Within PBEsol, NbWB2 (Amm2, orthorhombic) is found to have a resistivity ρ at 300 K of 13.0 micro-ohm cm. BaGa4Si3 (P4/mmm, tetragonal) was studied in SG4, where its average DOS within approximately ±0.2 eV of the Fermi level equals 0.331 states/eV per atom.